Task: estimate the r²SCAN result for BiInCl6 (space group R-3).
Answer: shear modulus (Hill average) 15.60 GPa, Young's modulus (Hill average) 38.88 GPa, elastic constant C11 42.38 GPa, elastic constant C12 10.41 GPa and elastic constant C13 19.80 GPa

Q: What does PBEsol+DMFT give for MoNi9As2 (space group P4/mmm) (under biaxial strain of +1.2% in the (110) plane)?
A: The largest lasting moment of a d shell in the paramagnet is 0.298 μB, the largest instantaneous moment of a d shell is 1.802 μB and the mass enhancement of the quasiparticles is 1.494.

Task: estimate the GGA-PBEsol result for Mg6STeSe4 (space group C2/m).
Answer: volume 21 Å³ per atom

Task: estimate the PBEsol+DMFT result for HfSn2NbS8 (space group C2/m).
Answer: calculated band gap 0.0 eV

Q: What does PET-MAD-S 1.6 (machine-learned potential) give for Ag5Cd2 (space group P-1)?
A: The shear modulus (Hill average) is 22.11 GPa, the Young's modulus (Hill average) is 60.45 GPa, the Poisson's ratio (Hill average) is 0.367, the longitudinal speed of sound in a polycrystal is 3.260 km/s, the transverse speed of sound in a polycrystal is 1.493 km/s and the elastic Debye temperature is 190.2 K.

Task: estimate the HSE06 result for Ta2O5 (space group C2/m).
Answer: calculated band gap 4.7 eV
As measured, Ta2O5 (phase not stated) has a band gap of 4.0 eV (approximate).

Task: estimate the GGA-PBEsol result for Ru2CoNi2Al3 (space group R3m).
Answer: lattice constant a 4.094 Å, lattice constant c 20.15 Å, density 7.827 g/cm³, mean distance to the nearest neighbour 2.490 Å, shortest distance from Ru to its first shell of neighbours 2.459 Å and longest distance from Ru to its first shell of neighbours 2.902 Å

Task: estimate the GGA-PBEsol result for Ir3Fe (space group Cmcm).
Answer: longest distance from Ir to its first shell of neighbours 2.743 Å